non-crystalline InGaZnO$_{4}$ formed by cooling at 270 kelvin per picosecond, O atom (neighbours Ga at 1.82 Å (which has 3 O), Ga at 1.84 Å (4 O), Zn at 1.99 Å (4 O); 3.02 Å from the defect) at an O vacancy (charge +1; the missing O was bonded to 1 In, 1 Ga and 1 Zn; nearest metals Zn at 1.7 Å, Ga at 2.1 Å, In at 2.5 Å, Ga at 3.2 Å and Ga at 3.5 Å)
functional: LAK on r2SCAN geometries
remark: a learned potential made the glass; this form is never the stable one in HSE06
spin-up minus spin-down s-electron count in the atomic PAW sphere: 0.003 electrons
p-orbital spin population in the atom's PAW sphere: 0.057 electrons